DFT results

cubic spinel Ga2ZnO4 by PBEsol+U => mh* (harmonic average over directions) 1.719 mₑ
HfSi3C4 in Amm2, Amm2 order by PET-OMat-S (machine-learned potential) => average volume per atom 11.9 A^3/atom
AgBC4As4 in P-43m by r2SCAN meta-GGA => electron effective mass m* 1.67 mₑ
As10Te3 in R-3m, pressurized to 1.5 GPa by r2SCAN+D3(BJ) => average DOS within approximately ±0.4 eV of the Fermi level 0.187 states/eV per atom
CrNi2AuN in P4/mmm by PET-OMat-S (machine-learned potential) (remark: not the ground state) => average volume per atom 11.7 A^3/atom
Zr2PtSi2 (zirconium platinum silicide) in Immm by HSE06 hybrid DFT => average DOS within approximately ±0.2 eV of the Fermi level 0.401 states/eV per atom
Pd-Au-Cu compound Pd5Au2Cu in I4/mmm, ε_[100] = +0.75%, uniaxial by r2SCAN meta-GGA => c 7.973 angstrom, density ρ 13.45 g cm⁻³, nearest-neighbor distance averaged over all atoms 2.758 angstrom, shortest Cu–X distance (X in the first shell) 2.758 angstrom, maximum first-shell bond length around copper 2.794 angstrom, average lateral strain -0.271 %
AgBC4N4 in P-43m, pressurized to 1.5 GPa by TASK => electron effective mass m* 2.82 mₑ
SnGe3Pb6 in I-4m2, +3% biaxial strain in the (001) plane, other dimensions held by PET-MAD-S 1.6 (machine-learned potential) => elastic strain energy 16.65 meV/atom, direction-averaged in-plane stress σip (positive for tension) 2.354 GPa
Sr-Cd-Bi compound SrCd5Bi4 in P-3m1 by HSE06 hybrid DFT => average DOS within approximately ±0.2 eV of the Fermi level 0.184 states/eV per atom
NaFeAlH6 (sodium iron aluminum hydride) in P312 by B3LYP => computed minimum vertical band gap 3.519 eV
Ti-Pb compound Ti5Pb in Cmmm by SOGGA11 => average volume per atom 19.1 A^3/atom